Simulation summary

Crystal; Case; Functional; Remark; Result
clean tungsten (110) surface; "reaction [C5H7O2]* + WCl5 → Cl* + [C5H7O2]WCl4* at a full inhibitor layer of acetylacetone (enol) (bound by Hacac → C5H7O2* + ½ H2; 2.7 per nm²), cell footprint 1.48 nm², gas pressure set to 10 Pa"; transition-state theory on rev-vdW-DF2//r2SCAN+rVV10; "not checked against measurements; from a constrained structure, not a true saddle; the top may be a constrained point on the way into the layer; with estimated vibrations"; log10(k_−1/s⁻¹) for the reverse step at 400 °C 6.9
a-HfO2 (6.7 OH/nm²); "reaction O-H* + HfCp(NMe2)3 → O-Hf(C5H5)(NMe2)2* + HNMe2 (HfCp(NMe2)3 = (cyclopentadienyl)tris(dimethylamido)hafnium) at a full inhibitor layer of iodoethane (bound by EtI → C2H5* + I*; 1.7 per nm²), cell footprint 1.19 nm², gas pressure set to 10 Pa"; transition-state theory on rev-vdW-DF2//r2SCAN+rVV10; "not checked against measurements; a spectator ligand has slipped on or left its metal; from a constrained structure, not a true saddle; one patch of a glass that a learned potential made; with estimated vibrations"; log10(k_−1/s⁻¹) for the reverse step at 250 °C 7.6
clean molybdenum (110) surface; "reaction MoO2(acac)2 → C10H13MoO6* + H* (by C-H scission; MoO2(acac)2 = bis(acetylacetonato)dioxomolybdenum) at a full inhibitor layer of bis(dimethylamino)dimethylsilane (bound by SiMe2(NMe2)2 → SiC6H17N2* + ½ H2; 2.0 per nm²), cell footprint 1.54 nm², gas pressure set to 10 Pa"; transition-state theory on r2SCAN+rVV10; "not checked against measurements; a product has no bond to the surface, and might desorb; the inhibitors move aside, over an unknown barrier; with estimated vibrations"; log10(k_−1/s⁻¹) for the reverse step at 250 °C 4.2
bare TiN(100); "reaction [C4H9S]* + MoOCl4 → Cl* + [C4H9S]MoOCl3 at a full inhibitor layer of butanethiol (bound by BuSH → C4H9S* + ½ H2; 5.6 per nm²), 1.78 nm² cell, gas at 10 Pa"; transition-state theory on r2SCAN+rVV10; "not checked against measurements; from a constrained structure, not a true saddle; in the adsorbed product the ligand only bridges to the surface; other bonds change too; the products lie above the transition state; the reference layer relaxed to a lower form; the top may be a constrained point on the way into the layer; with estimated vibrations"; log10(k_−1/s⁻¹) for the reverse step at 400 °C 5.3
clean ruthenium (0001) surface; "reaction Ru(EtCp)(NC4H4) → C11H12NRu* + H* (by C-H scission; Ru(EtCp)(NC4H4) = (ethylcyclopentadienyl)(pyrrolyl)ruthenium) at a full inhibitor layer of aniline (bound by aniline → C6H6N* + ½ H2; 1.9 per nm²), cell footprint 1.57 nm², gas pressure set to 10 Pa"; transition-state theory on r2SCAN+rVV10; "not checked against measurements; a spectator ligand has slipped on or left its metal; no path to this product was searched; the inhibitors move aside, over an unknown barrier; with estimated vibrations"; log10(k_−1/s⁻¹) for the reverse step at 250 °C 5.4